Compound, System, Functional, Result
gaseous CHF2CHF⁺, "singlet, cation of: 1,2,2-trifluoroethyl radical", ωB97X-D3(BJ), shortest distance between bonded carbon and fluorine atoms 1.235 angstrom; longest C–F bond length 1.337 angstrom; C–C distance 1.527 angstrom; shortest distance between bonded carbon and hydrogen atoms 1.099 angstrom; longest C–H bond length 1.108 angstrom
gaseous CF3OCF=CF2⁻, "doublet, anion of: perfluoro(methyl vinyl ether)", ωB97X-D3(BJ), shortest distance between bonded carbon and fluorine atoms 1.355 angstrom; longest C–F bond length 1.398 angstrom; C–C bond length 1.464 angstrom; shortest distance between bonded carbon and oxygen atoms 1.322 angstrom; longest C–O bond length 1.454 angstrom
gaseous c-C5F8⁻, "doublet, anion of: octafluorocyclopentene", ωB97X-D3(BJ), shortest distance between bonded carbon and fluorine atoms 1.359 angstrom; longest C–F bond length 1.394 angstrom; length of the shortest C-C bond 1.416 angstrom; greatest internuclear distance between two C atoms bonded to each other 1.562 angstrom